| crystal | symmetry | case | theory | remark | E<sub>f</sub> [eV] |
|---|---|---|---|---|---|
| Cd3SnSe4 | P4/mmm | neutral Se-on-Cd antisite (site 1 of 2), 32-atom cell, from the pure elements | LDA | doubtful: it includes the strain energy of another functional's geometry | 1.65 |
| MoIn<sub>2</sub>SbO<sub>8</sub> | Cmmm | neutral oxygen vacancy (next to 1 In, 1 Mo and 1 Sb), 24-atom cell, chemical potentials of the pure elements | optPBE-vdW | not the ground state; doubtful: it includes the strain energy of another functional's geometry | 3.61 |